First-principles data

GFN1-xTB (tight binding) run on monoclinic Al3As2InP2 (Cm) finished: elastic Debye temperature = 314.1 K
EAM (force field) run on orthorhombic Al3FeNi4 (Cmmm) (remark: not the ground state) finished: elastic Debye temperature = 384.0 K
DFT-r2SCAN run on orthorhombic NiO4Zn3 (Cmmm) (remark: not the ground state) finished: elastic Debye temperature = 529.5 K
PET-MAD-S 1.6 (machine-learned potential) run on monoclinic F4H2K3Sc (C2/m) finished: elastic Debye temperature = 292.0 K
MACE-MPA-0 (machine-learned potential) run on tetragonal MnMo2Ru2Ta (I4/mmm) finished: elastic Debye temperature = 304.6 K
PET-OMat-S+D3(BJ) (machine-learned potential) run on monoclinic AsCd2P3Sn2 (C2) finished: elastic Debye temperature = 266.1 K
DFT-HSE06 run on cubic Ge4Ni3PtTi4 (P-43m) finished: elastic Debye temperature = 447.7 K
MACE-MPA-0 (machine-learned potential) run on Sn3Bi6SbAs2 (C2/m) finished: elastic Debye temperature = 150.8 K
DFT-PBEsol run on Ta2MoCo (P4/mmm) finished: elastic Debye temperature = 319.3 K
DFT-PBEsol run on orthorhombic RhTi3 (Cmcm) finished: elastic Debye temperature = 412.5 K
GFN1-xTB (tight binding) run on orthorhombic Si2Sn3 (Imma) finished: elastic Debye temperature = 227.0 K
DFT-PBEsol run on monoclinic Ba2CaO6Ta (C2/m) finished: elastic Debye temperature = 338.5 K
DFT-PBEsol run on monoclinic Al5CoNi4 (C2/m) finished: elastic Debye temperature = 545.1 K
PET-OMat-S (machine-learned potential) run on orthorhombic Ge4Nb3Ti3 (Amm2) finished: elastic Debye temperature = 437.7 K
DFT-PBEsol run on orthorhombic Ge4ScTi (Amm2) finished: elastic Debye temperature = 441.7 K
PET-OMat-S (machine-learned potential) run on Fe3Co2Si3 (Cmmm) finished: elastic Debye temperature = 485.8 K